Computed values

We ran DFT (LDA) on YScIn2N4 in Cm (-2% biaxial strain in the (100) plane) and found that its volume per atom is 12.1 A^3/atom. We ran GFN1-xTB (tight binding) on Al3 As5 Ga3 N1 in #25 and found that its volume per atom is 20.7 A^3/atom. We ran DFT-PBE on rhombohedral KNbO3 in #160 and found that its unit cell dimension a is 5.730 Å, its c-axis lattice parameter is 7.055 Å, its density is 4.470 g/cm^3 and its mean nearest-neighbor separation is 2.069 Å. As measured, KNbO3 (distorted perovskite, Amm2) has a density of 4.62 g/cm³. When ordered RbTa0.5Nb0.5O3 in #6 is calculated with DFT-PBEsol, the calculated smallest direct gap is 2.468 eV. When Cd2 Hg1 Se1 Te2 in #156 is calculated with HSEsol, the calculated smallest direct gap is 0.582 eV. We ran rSCAN on Co1 S3 Sn1 in #161 (spins ferromagnetic) (remark: doubtful: it includes the strain energy of another functional's geometry) and found that its formation energy per atom is -0.42 eV per atom. We ran r2SCAN+D3(BJ) on Se3 Zr1 in #11 (-0.75% uniaxial strain along [100]) and found that its ΔE vs. the undeformed cell is 0.472 meV atom⁻¹ and its axial stress under uniaxial loading (tensile positive) is -0.796 GPa. When Mo1 S4 Ti1 in #187 (on the lattice of WMoS4) is calculated with rev-vdW-DF2 (remark: doubtful), the near-Fermi-level density of states (DOS, window half-width ≈ 0.2 eV) is 0.153 states/eV per atom. We ran DFT-PBE on V5CoSb3 in P63/mcm and found that its highest spin magnetic moment among all atomic sites is 0.400 μ_B. We ran DFT-PBE on Ta1 W6 in #139 (+1.5% biaxial strain in the (001) plane) and found that its volume per atom is 16.7 A^3/atom. We ran PET-MAD-S 1.6 (machine-learned potential) on B2 N1 P1 in #12 (remark: doubtful: it includes the strain energy of another functional's geometry) and found that its formation energy per atom is -0.30 eV per atom. We ran MACE-MPA-0 (machine-learned potential) on Hf1 O6 Pb1 Sr2 in #83 and found that its volume per atom is 14.6 A^3/atom. When Fe1 Nb1 Se4 in #8 (+0.5% biaxial strain in the (100) plane) is calculated with PBE+D3(BJ), the volume per atom is 19.7 A^3/atom. We ran DFT-HSE06 on Cd2STe in P3m1 and found that its calculated smallest direct gap is 0.844 eV. When Ir1 P2 Zr1 in #129 is calculated with DFT-PBE, the formation energy per atom is -0.81 eV per atom. We ran DFT-r2SCAN on ordered Mg0.25Zn0.75O in #38 (-1.6% uniaxial strain along [010]) and found that its volume per atom is 11.8 A^3/atom.